First-principles data

Formula & Symmetry & System & Theory & Remark & Average DOS within approximately ±0.2 eV of the Fermi level [states/eV per atom] \\
\hline
AlZr$_5$ & Cmmm & keeping the Zr$_5$In lattice & DFT-PBEsol & doubtful: the average over energy may be far from the value at the Fermi level itself, and can even change the other way & 1.142 \\